r2SCAN+rVV10 gives the reaction O-SiH2(SiH3)* + O3 → O-SiH(SiH3)(OOOH)* (oxidant's insertion; following O-H* + Si3H8 → O-SiH2(SiH3)* + SiH4; the grafted Si is bonded to one O of the surface) on hydroxylated α-cristobalite SiO2(101) with 4.9 single silanols per nm² (1.63 nm² slab cell) (remark: not checked against measurements; one determinant describes ozone poorly) an activation energy with respect to the adsorbed reactant of 0.22 eV, an apparent barrier referenced to separated reactants of -0.18 eV, a reverse reaction barrier of 3.56 eV and an overall energy barrier (largest rise from any state to a later one) of 0.22 eV.